First-principles data

r²SCAN run on substitutional N on an O site near the amorphous Al2O3/amorphous InGaZn4O7 interface, d_int = 6.4 Å (in a-InGaZn4O7, from interface #1) (remark: one site in one model; a metastable level in HSE06; the glass itself may hold the carrier; the same calculation in HSE06 missed its lab check) finished: ε(0/-1) − E_VBM, a-InGaZn4O7 = 0.26 eV
transition-state theory on ωB97M-V//r²SCAN+rVV10 run on amorphous Al2O3 with 7.2 OH/nm², reaction O-H* + RuCp2 → O-Ru(C5H5)* + CpH (RuCp2 = bis(cyclopentadienyl)ruthenium), at a gas pressure of 10 Pa, in a 1.11 nm² simulation cell (remark: r2SCAN+rVV10 missed its lab check on sticking probabilities; one patch of a glass that a learned potential made; the slab has a lower form) finished: Arrhenius activation energy referenced to the adsorbed state at 250 °C = 2.33 eV, log10 of the rate constant from the adsorbed state in s⁻¹ at 250 °C = -10.6, log kb (base 10, backward reaction, s⁻¹) at 250 °C = 8.0, log10 of the probability of reaction per gas-surface collision at 250 °C = -18.8
HSE06 + Boltzmann transport with a constant mean free path run on HfRhSn (P-62c), after r2SCAN structural relaxation (remark: the same calculation in r2SCAN missed its lab check; so anisotropic that a polycrystal's value can lie far from the mean) finished: ordinary Hall coefficient for B ∥ a and ωcτ ≪ 1 at 295 K (RH < 0 for electrons) = -3.88 ×10⁻¹⁰ m³/C, initial slope dρ_H/dB of the ordinary Hall resistivity at 295 K for B ∥ c (negative if electron-like) = -33.6 ×10⁻¹⁰ m³/C, ordinary Hall coefficient R0 in the weak-field limit at 295 K, averaged over directions (negative for electron-like carriers) = -13.8 ×10⁻¹⁰ m³/C
ωB97M-V//r²SCAN+rVV10 run on amorphous MoO3 surface bearing 4.1 OH groups per square nanometer, a model of the native oxide on Mo metal, reaction O-H* + MoOF4 → O-MoF4(OH)*, 1.46 nm² supercell (remark: not checked against measurements; one patch of a glass that a learned potential made) finished: reaction energy to the adsorbed products, relative to the separated reactants = 0.09 eV
ωB97M-V/C-PCM//B3LYP-D4 run on Ge–H bond cleavage in the germanium cluster model Ge(GeH3)3-H by OH⁻ in aqueous solution, extra explicit H2O: 3, etchant: 1 mol/L, pathway: direct, no adduct (remark: this method missed its lab check; the change with temperature is unreliable; rough, as its top isn't a saddle; ωB97M-V's barriers for Ge and SiGe are far above those from measured etch rates) finished: lg(k/s⁻¹) per bond from Eyring theory at 80 °C and c(etchant) = 1 mol/L = -8.8
rev-vdW-DF2 run on single Hf-for-Si substitution 3.5 Å beneath the terminating Ni layer of δ-Ni2Si(100), axes chosen so that b < a < c (remark: metastable, as a structure with a displaced host atom lies lower) finished: z(Hf) − z(top atoms of clean surface) = -3.61 Å, off-site displacement of Hf = 0.12 Å, minimum Hf–Ni interatomic distance = 2.47 Å, Bader charge of the hafnium atom = 1.37 e, maximal displacement magnitude among host atoms = 0.26 Å
rev-vdW-DF2 run on RuO(N,N'-dimethylacetamidinate) adsorbed on Ru(10-15), Me-amd: N,N'-dimethylacetamidinate finished: net Bader charge of the adsorbate = -1.05 e, work function change upon adsorption at one adsorbate per 1.35 nm² = -0.65 eV, wavenumber of the stiffest harmonic adsorbate mode = 3025 cm-1
r²SCAN run on Pb2ZrTiO6 (PZT 50/50) (R3m), carbon replacing lead, lattice site of multiplicity 3 and Wyckoff letter a, bonded to 9 O, bond lengths averaging 2.77 Å finished: number of unpaired spins in charge state +2 = 0.0, number of unpaired spins in charge state 0 = 0.0, number of unpaired spins in charge state -2 = 0.0, number of unpaired spins in charge state -3 = 1, number of unpaired spins in charge state -4 = 0.0
GGA-PBEsol run on Gd-doped polar orthorhombic Hf0.5Zr0.5O2 (Pca2₁) with Gd on 12.5% of cation sites and charge-compensating vacancies on 3.12% of O sites, (001) thin film under +2% epitaxial strain, equal biaxial, one Hf14Zr14Gd4O62 SQS supercell, single-domain, Cartesian 1 along the longest lattice vector of the polar cell, 3 along +P with fluorite as the zero of polarization (remark: not checked against measurements) finished: effective piezoelectric coefficient d33,f of a clamped film along the film normal = -5.27 pm/V
RPBE//r²SCAN+rVV10 run on chlorinated rutile TiO2(110), with 2.6 terminal Cl and 2.6 bridging Cl per nm², etch step *TiCl2 + *O + HF(g) + HF(g) → *TiCl2-F + *O-H + HF(g) (HF splitting its H-F bond over TiCl2 and O, with a second HF as the proton's relay), at a site where one Ti atom starts bonded to O at 1.83, O at 1.84, O at 1.96, O at 2.01, Cl at 2.47, Cl at 2.50 Å, 1.15 nm² cell (remark: not checked against measurements; a barrierless path may exist; a higher saddle may lie on the way; includes the strain of a crowded layer; sensitive to the slab's thickness; the barrier may be largely the molecule's release from another site; the saddle covers only a later part of the step) finished: intrinsic activation energy (relative to the adsorbed reactant) = 1.25 eV, ETS relative to the separated reactants = 0.83 eV
HSE06 on r²SCAN geometries run on amorphous In-Ga-Zn-O (In:Ga:Zn = 5:1:6), In atom (bonded to 5 O; 2.74 Å from the defect) at an O vacancy holding one H (charge +1; as H on metal; the missing O was bonded to 1 In, 1 Ga and 1 Zn; nearest metals Zn at 1.8 Å, Ga at 2.0 Å, In at 2.7 Å, Zn at 3.3 Å and Zn at 3.4 Å) (remark: such values missed their lab check, which had only other elements; a learned potential made the glass) finished: ¹¹⁵In quadrupolar coupling constant C_Q = 258 MHz
scalar-relativistic r²SCAN run on isolated Li⁰–O⁰ atom pair, lowest-lying state found, classical elastic scattering, repulsive part of the interaction, Li initially at rest, vs. O lab kinetic energy (remark: not checked against measurements) finished: nuclear stopping cross-section Sn(E) at E = 331 eV = 112 eV Å², nuclear stopping cross-section Sn(E) at E = 992 eV = 147 eV Å², nuclear stopping cross-section Sn(E) at E = 3305 eV = 171 eV Å², nuclear stopping cross-section Sn(E) at E = 9916 eV = 148 eV Å²
PBE0-D3(BJ)//ωB97X-D3(BJ) run on gaseous GaMe3(SMe2), name: (dimethyl sulfide)trimethylgallium (remark: not checked against measurements; not a one-electron transition, so may not be a spectrum's first strong band) finished: vertical detachment energy of the anion (weakly bound fragments) = 3.15 eV
r²SCAN+rVV10 run on a (100) superlattice of rutile TiO2 and GeO2, 3 and 1 cation planes in turn, stress-free, space group P2/m, the ideal rutile cell's axes (remark: this method missed its lab check; undoped rutile TiO2 comes out much too soft) finished: polar soft-mode frequency ωSM along a = 188 cm-1, soft phonon frequency for polarization along b = 188 cm-1, polar soft-mode frequency ωSM along c = 88 cm-1, proportion of the ionic dielectric response along a arising from the soft phonon = 0.16, ratio of the soft-mode dielectric strength to the ionic permittivity along b = 0.51, soft-mode fraction of the ionic dielectric constant along c = 0.28
r²SCAN+rVV10 run on wurtzite AlN with Ga on 66.7% of the cation sites, stress-free, one quasi-random Ga32Al16N48 cell, single domain (remark: this method missed its lab check) finished: d33 = 3.2 pm/V, d31 = -1.6 pm/V, d15 = -3.2 pm/V, d33,f with in-plane substrate clamping, along c = 2.38 pm/V
scalar-relativistic PBE0 run on isolated K⁰–Bi⁰ atom pair, lowest potential curve found, separated-atom asymptote set to zero (remark: not checked against measurements; lacks spin-orbit coupling, which matters here) finished: E_int at R = 3 Å = -0.931 eV
HSE06//r²SCAN+rVV10 run on Br-exchanged Si(110):H (one H per top Si atom) with 9.6 H per nm² converted to Br, removal of one surface atom as SiBr2(g), 1.25 nm² surface cell (remark: not checked against measurements; a rebuilt layer, which a real surface needn't reach; an upper bound) finished: lowest-energy removal cost among the sites examined, any ligands taken off the surface = 3.43 eV
rev-vdW-DF2 run on *MoOI4 → *MoOI3 + *I on t-MoSi2(112) (tetragonal phase, Si-terminated) (remark: this method missed its lab check) finished: Ea,app (from the gas-phase reactant) = -3.95 eV
GGA-PBEsol run on (101) surface of α-cristobalite SiO2 with 4.9 Q³ silanols/nm², band of the umbrella of CH3 bonded to O (2 modes per cell) at the reacting site after the step O-H* + SiPh(OMe)3 → O-SiPh(OMe)2* + MeOH, cell area 1.6 nm² (remark: such values missed their lab check in r2SCAN+rVV10; the product may have lower forms) finished: intensity-weighted harmonic frequency ΣI_iω_i/ΣI_i = 1410 cm-1
PBE0-D3(BJ) run on gaseous MoO2I finished: μD = 2.26 D, highest occupied molecular orbital energy = -7.45 eV, computed HOMO–LUMO energy gap = 3.51 eV, E_ZPE = 17.2 kJ/mol, standard entropy S° at 298 K = 340 J/(mol K)
HSE06 on r²SCAN+rVV10 geometries run on freestanding (001)-oriented monoclinic HfO2 (P21/c) thin film with a thickness of 6 cation layers, 26 Å² surface cell, 2 H2O added to each of the top and bottom faces (remark: not checked against measurements; sensitive to the arrangement of H; the k-mesh can miss a band edge) finished: average ionization potential of the two surfaces = 7.06 eV, electron affinity referenced to the mean vacuum level of the two surfaces = 1.29 eV, computed bandgap (counting any surface states) = 5.77 eV
CCSD(T)//ωB97X-D3(BJ) run on the gas-phase ion-pair formation e⁻ + Te2 → Te⁺ + Te⁻ + e⁻, parent molecule: ditellurium (remark: not checked against measurements) finished: 0 K thermochemical threshold energy = 9.23 eV
HSE run on 3C-SiC (F-43m), vacancy of C next to a vacancy of Si, 3C polytype, charge 0, spin 1, about C3v symmetry, nucleus: Si with 4 C at 1.83 to 1.91 Å, 1.83 Å from the atom with the most spin, mean of 3 alike (remark: the isotropic part lacks core polarization) finished: isotropic hyperfine constant a(²⁹Si) = 12.5 MHz, b(²⁹Si) (A∥ = a + 2b) = 0.14 MHz
harmonic transition-state theory on rev-vdW-DF2 run on elementary step Ni(CH2CHCH2)* + * → Ni* + CH2CHCH2* on NiSi(111) (Ni/Si termination) (remark: this method missed its lab check on barriers; the saddle has no imaginary mode on a rigid slab) finished: log10 of the forward rate coefficient in s⁻¹ at 200 °C = 2.8, log10 of the forward rate coefficient in s⁻¹ at 300 °C = 4.4, log10 of the forward rate coefficient in s⁻¹ at 400 °C = 5.6, log10 of the backward rate constant in site⁻¹ s⁻¹ at 300 °C and unit coverages = 0.3
LAK on r²SCAN geometries run on amorphous In-Ga-Zn-O (In:Ga:Zn = 3:1:1), O atom (bonded to 2 In and 1 Ga; 3.01 Å from the defect) at interstitial H (charge -1; as a hydroxyl; nearest metals In at 2.4 Å, In at 2.5 Å, In at 2.9 Å, Ga at 2.9 Å and Ga at 3.3 Å) (remark: such values missed their lab check; a learned potential made the glass; metals trap two of the electrons, and in HSE06 such forms are almost never as stable as charge +1) finished: C_Q(¹⁷O) = 4.80 MHz
PBE0-D3(BJ)/SMD//B3LYP-D4 with 12 explicit outer waters run on coordination of the NO3⁻ anion to [Ni(NO3)(H2O)5]⁺ in water to yield neutral [Ni(NO3)2(H2O)4] and release one H2O, ligand, in any protonation state: nitrate (remark: the same calculation in ωB97M-V/SMD missed its lab check; the method's mean absolute error on like measurements is 2.2 log units) finished: lg K for complex formation at 25 °C = 1.8
r²SCAN+rVV10 run on cation-deficient wurtzite Al0.67Sc0.33N with 6.25% of cation sites vacant to compensate Hf on 18.8% of cation sites, fully relaxed Al20Sc16Hf9N48 supercell, one special quasi-random structure (remark: this method missed its lab check) finished: kt² = 43.2 %
HSE run on GaN (gallium(III) nitride), fluorine replacing nitrogen adjacent to the hydrogen interstitial, ground-state configuration in each charge state (remark: not checked against measurements) finished: relaxation volume for q = +1, EF at the VBM = 9.2 Å3, V_rel (q = +1, EF = CBM) = 15.3 Å3, linear strain dependence of the formation energy under in-plane biaxial tension on (001), defect charge +1, Fermi level pinned at the valence band edge = -180 meV/%, strain derivative of the defect formation energy for uniaxial stress along [100] (tensile strain positive), charge state +1, EF at the VBM, minimum over defect orientations = -96 meV/%, max ∂E_form/∂ε for [100] uniaxial stress, tension positive, maximum taken over orientations, charge state q = +1, εF = VBM = -3 meV/%
harmonic transition-state theory on rev-vdW-DF2 run on dissociation of adsorbed MoOF into adsorbed MoO and F on Mo(111) (remark: this method missed its lab check on barriers) finished: log10 of the forward rate coefficient in s⁻¹ at 200 °C = 8.7, log10 of the forward rate coefficient in s⁻¹ at 300 °C = 9.4, log10 of the forward rate coefficient in s⁻¹ at 400 °C = 10.0, log10 of the backward rate constant in site⁻¹ s⁻¹ at 300 °C and unit coverages = 11.0
r²SCAN run on amorphous In-Ga-Zn-O (In:Ga:Zn = 4:1:1), O atom (bonded to 3 In and 1 Ga; 2.71 Å from the defect) at an O vacancy holding two H (charge +2; as one H on metal and a hydroxyl; the missing O was bonded to 2 In, 1 Ga and 1 Zn; nearest metals In at 1.6 Å, Ga at 2.4 Å, In at 2.5 Å, Zn at 2.8 Å and In at 3.7 Å) (remark: such values missed their lab check; a learned potential made the glass) finished: C_Q(¹⁷O) = 2.53 MHz, η (EFG) = 0.82
scalar-relativistic CCSD(T) run on an isolated pair of neutral Se and Rb atoms, lowest electronic state found, relative to the separate atoms (remark: not checked against measurements) finished: E_int at R = 2.4 Å = -1.184 eV
HSE06 ΔSCF on r²SCAN geometries run on cubic scandia (Ia-3), oxygen-site vacancy, charge +2, atom: O with 4 Sc at 2.00 to 2.34 Å, 2.7 Å from the defect (remark: such values missed their lab check) finished: O 1s core-electron binding energy shift (ΔCEBE) relative to the pristine lattice = 0.74 eV